We ran HSE06 on orthorhombic WV3 in Cmcm and found that its volume is 14 Å³ per atom. We ran r²SCAN50 on monoclinic In2SrI4 in C2/m ((010) in-plane biaxial strain of -1.6%) and found that its theoretical smallest direct gap is 4.991 eV.